At the PBEsol, at 300 K with vibrations level, Ba2LaIn4B4N4 (space group P-6m2) shows a PBEsol volume at 300 K including vibrational effects of 20.66 Å³ per atom.
According to r2SCAN+rVV10, a neutral Te vacancy in NaBiTeS (space group F-43m) (Te-rich) has a defect formation energy of 1.99 eV.
According to r2SCAN+rVV10, K₆Ba₂SrTe₆ (space group R3̄, no. 148) has a formation energy of -1.50 eV per atom.
At the LAK level, Be15Al2Si15P32 (space group P-4) shows an average volume per atom of 17.2 Å³ per atom.
According to r²SCAN, a (0 0 1) slab of SrNi₄B (space group Pnma, no. 62) (alternative termination, non-spin-polarized) has an E_surf of 1.31 J m⁻².
According to the study of adsorption in HSE06+D4 (starting from r2SCAN+rVV10's structures), a (1 0 0) slab of ZnTe₂ (space group P4̄2₁m, no. 113) (slab: large) has an E_ads of CO (HSE06+D4) of -0.51 eV.
At the GGA-PBEsol level, Hf₆OsSb₂ (space group P6̄2m, no. 189) shows an elastic shear modulus of 63 GPa and a tensile modulus of 164 GPa.
At the r2SCAN+rVV10 level, a (1 0 0) slab of Y₂ZnSe₄ spinel shows a valence band maximum below the vacuum level of 5.68 eV.
At the r²SCAN level, Mn₆Zn₂BN (space group Fm3̄m, no. 225) shows a net spin moment of 0.00 μB/atom.
According to the study of adsorption in HSE06+D4 (starting from r2SCAN's structures), a (011̄2) slab of Fe₂W₃O₁₂ (space group R3̄, no. 148) (slab: large) has an E_ads of OH (HSE06+D4) of 2.21 eV.
At the HSE06 level, B4AsP3 (space group I-42m) shows a bulk modulus K at the HSE06 level of 167 GPa, a G_HSE06 of 165 GPa and a HSE06 Young's modulus of 373 GPa.
At the HSE06, as a correction to r2SCAN+rVV10 level, the (001) surface of KW2O4F5 (space group C2/c) shows a HSE06 ionisation potential (IP) of 10.16 eV and a HSE06 electron affinity of the most stable surface of 5.72 eV.
At the vdW-DF-cx level, CdHAsTeO₆ (space group P2₁, no. 4) shows an average volume per atom of 13.1 Å³ per atom.
According to r2SCAN+D4, AgCuSb₂S₄ (space group C2/c, no. 15) has a crystal density of 5.00 g/cm³ and a decomposition energy (negative if stable) of 31 meV atom⁻¹.
According to r2SCAN+rVV10, Ta₅Mo₃AsSe₁₅ (space group Cm, no. 8) has a crystal density of 7.89 g/cm³, a decomposition energy (negative if stable) of 38 meV atom⁻¹ and an atomization energy per atom of 5.12 eV per atom.
According to r²SCAN, a (0001) slab of Ti₂MoReRh₂C₃ (space group P6₃mc, no. 186) (slab: large) has a r²SCAN adsorption energy of H₂O of -0.60 eV, a r²SCAN adsorption energy of NH₃ of -1.12 eV and a r²SCAN relative adsorption energy ΔΔE_ads(H₂O − NH₃) of 0.52 eV.
In the lab, MgF2 (P42/mnm) shows a shear modulus of 53.9 GPa and a Young's modulus of 114 GPa (polycrystal). According to r2SCAN+rVV10, magnesium fluoride (MgF₂) (space group Pnma, no. 62) has an elastic shear modulus of 34 GPa and a tensile modulus of 81 GPa.
At the r²SCAN level, NaLa₂Th₂Pa (space group P3̄m1, no. 164) shows a net spin moment of 0.00 μB/atom.
At the r2SCAN+rVV10 level, GdSb₁₇As₆TeS₃₅ (space group P1, no. 1) shows a formation energy of -0.34 eV per atom.
At the HSE06 level, LuO(OH) (space group Pnma) shows a calculated min. direct gap of 5.57 eV.
According to GGA-PBEsol, SrLa₁₆Au₂₄Al₇ (space group Cm, no. 8) has an average volume per atom of 23.5 Å³ per atom.
According to r2SCAN+rVV10, zinc metaborate (ZnB₂O₄) (space group R3̄, no. 148) has a formation energy of -2.31 eV per atom.
At the r2SCAN+rVV10 level, the (101) surface of Ir7As5Te2Se9 (space group P1) shows an E_surf of 1.23 J m⁻².
According to r²SCAN, Zn₂GaTaN₄ (space group Pbca, no. 61) has a net spin moment of 0.00 μB/atom.
According to r²SCAN, Y₇Rh₂Te₂ (space group Imm2, no. 44) has a formation energy of -0.96 eV per atom.
According to r2SCAN+rVV10, Na₃Pr₂YO₆ (space group C2/m, no. 12) has a crystal density of 5.00 g/cm³ and a decomposition energy (negative if stable) of 41 meV atom⁻¹.
At the r²SCAN level, LaSc₁₂Zr₃N₁₆ (space group I4/mmm, no. 139) shows a formation energy of -2.07 eV per atom.
At the r²SCAN level, a (0 0 1) slab of Sc₃ZrAs₄ (space group P4/mmm, no. 123) shows an E_surf of 0.74 J m⁻².
At the r²SCAN level, a dilute P solute in C40 tantalum digermanide shows a dissolution energy of phosphorus of -0.26 eV, a ΔH_sol(P) at saturation of 1.13 eV, a P impurity relaxation volume Ω_rel of -2.7 Å3 and an enthalpy of solution at saturation relative to that from the pure element of 1.39 eV.
At the r²SCAN level, Zr4N5 (space group R-3m) shows a formation energy of -1.76 eV per atom.
At the r²SCAN level, LiAuO2 (space group C2/m) shows a formation energy of -0.94 eV per atom.
According to HSE06, ordered CsSbTe₀.₅S₁.₅ (space group P1̄, no. 2) has a calculated VBM–CBM gap of 2.07 eV.